DFT results

LDA gives a phosphorus-for-oxygen substitution (next to 2 Al and 1 Sc) in Al2ScGaO6 (Imm2) (substituted fraction x = 1/24) a calculated occupied-unoccupied gap of 0.297 eV.

HSE06 gives a neutral Ga vacancy (site 2 of 3) in In2Ga3AlN6 (Pm) (24-atom cell) a calculated occupied-unoccupied gap of 0.888 eV, a net spin magnetisation per cell of 3 Bohr magnetons and a highest spin moment of any atom of 0.578 Bohr magnetons.

PBEsol0 predicts that P substituting for S (next to 2 Cd and 2 Zn) in Cd2ZnS3 (Imm2) (1 in 15) has a calculated occupied-unoccupied gap of 1.206 eV, a net spin magnetisation per cell of 1 Bohr magnetons and a highest spin moment of any atom of 0.298 Bohr magnetons.

optB88-vdW gives an antimony-for-germanium substitution (next to 3 Ge and 1 Si) in SiGe (Imm2) (-1% biaxial strain in the (001) plane ({10-10} of the parent hexagonal lattice), 1 in 16 substituted) a calculated occupied-unoccupied gap of 0.000 eV.